Simulation summary

We ran GFN1-xTB (tight binding) on ordered AlP0.75As0.25 (Cm, monoclinic) and found that its volume is 21.4 A^3/atom.
We ran MACE-MPA-0 (machine-learned potential) on ordered Ga1.5Al0.5O3 (R3, rhombohedral) (+2% biaxial strain in the (0001) plane) and found that its volume is 9.9 A^3/atom.
We ran MACE-MPA-0 (machine-learned potential) on SnGeSe4 (I-4) and found that its volume is 30.9 A^3/atom.
When PbAl (R-3m, rhombohedral) is calculated with PBEsol, the volume is 24.5 A^3/atom.